First-principles data

We ran ωB97M-V/SMD//B3LYP-D4 with no outer waters on [FeCl2(OH)(H2O)]- in aqueous media (distorted tetrahedral, quintet) and found that its q_IAO(Fe) is 1.29 e, its average Cl ligand charge (IAO) is -0.80 e, its sum of IAO atomic charges over the OH ligand is -0.76 e, its IAO-derived charge of the aquo ligand is 0.08 e, its net atomic charge of the most positive H from IAO population analysis is 0.432 e and its Nα − Nβ on Fe is 3.73.

We ran ωB97M-V/SMD//B3LYP-D4 with no outer waters on [Fe(C2H8N2)(OH)(H2O)3]²⁺ in aqueous solution (octahedral, sextet, ligand bound by 2 amine N; ligand, in any protonation state: ethylenediamine) and found that its q_IAO(Fe) is 1.86 e, its intrinsic atomic orbital charge on the ethylenediamine ligand is 0.38 e, its mean net charge per inner-sphere water molecule in the intrinsic atomic orbital basis is 0.11 e, its sum of IAO atomic charges over the OH ligand is -0.58 e, its net atomic charge of the most positive H from IAO population analysis is 0.446 e and its Nα − Nβ on Fe is 4.27.

We ran ωB97M-V/SMD//B3LYP-D4 with no outer waters on Fe(NH3)5(H2O)³⁺ (aq) (doublet state, octahedral geometry) and found that its q_IAO(Fe) is 1.40 e, its IAO fragment charge averaged over the NH3 ligands is 0.28 e, its IAO-derived charge of the aquo ligand is 0.19 e, its net atomic charge of the most positive H from IAO population analysis is 0.451 e and its Nα − Nβ on Fe is 1.09.

We ran ωB97M-V/SMD//B3LYP-D4 with no outer waters on [Fe(CN)3(H2O)3]- in aqueous media (octahedral, quintet, ligand bound by 3 C; ligand, in any protonation state: cyanide) (remark: a species may have a lower form) and found that its q_IAO(Fe) is 1.30 e, its mean IAO group charge of a coordinated CN unit is -0.84 e, its mean net charge per inner-sphere water molecule in the intrinsic atomic orbital basis is 0.07 e, its net atomic charge of the most positive H from IAO population analysis is 0.427 e and its Nα − Nβ on Fe is 3.75.

When [Fe(NH3)6]²⁺ in aqueous solution (octahedral coordination, spin multiplicity 5) is calculated with ωB97M-V/SMD//B3LYP-D4 with no outer waters, the q_IAO(Fe) is 1.38 e, the IAO fragment charge averaged over the NH3 ligands is 0.10 e, the net atomic charge of the most positive H from IAO population analysis is 0.325 e and the Nα − Nβ on Fe is 3.77.

When aqueous [Fe(CN)(H2O)5]⁺ (octahedral, quintet, ligand bound by 1 C; ligand, in any protonation state: cyanide) is calculated with ωB97M-V/SMD//B3LYP-D4 with no outer waters, the q_IAO(Fe) is 1.40 e, the CN ligand charge (IAO) is -0.82 e, the mean net charge per inner-sphere water molecule in the intrinsic atomic orbital basis is 0.08 e, the net atomic charge of the most positive H from IAO population analysis is 0.435 e and the Nα − Nβ on Fe is 3.79.

When the aqueous species Fe(C6H6O7)(H2O)4⁺ (octahedral, sextet, ligand bound by 1 alcohol O and 1 carboxyl O, protonated at carboxyl O ×2; ligand, in any protonation state: citrate) is calculated with ωB97M-V/SMD//B3LYP-D4 with no outer waters, the q_IAO(Fe) is 1.88 e, the intrinsic atomic orbital charge on the citrate ligand is -1.24 e, the mean net charge per inner-sphere water molecule in the intrinsic atomic orbital basis is 0.09 e, the net atomic charge of the most positive H from IAO population analysis is 0.446 e and the Nα − Nβ on Fe is 4.28.

We ran ωB97M-V/SMD//B3LYP-D4 with no outer waters on Fe(C2H6O2)(H2O)4³⁺ (aq) (octahedral, sextet, ligand bound by 2 alcohol OH, protonated at coordinated alcohol O ×2; ligand, in any protonation state: ethylene glycol) and found that its q_IAO(Fe) is 2.00 e, its intrinsic atomic orbital charge on the ethylene glycol ligand is 0.34 e, its mean net charge per inner-sphere water molecule in the intrinsic atomic orbital basis is 0.17 e, its net atomic charge of the most positive H from IAO population analysis is 0.462 e and its Nα − Nβ on Fe is 4.39.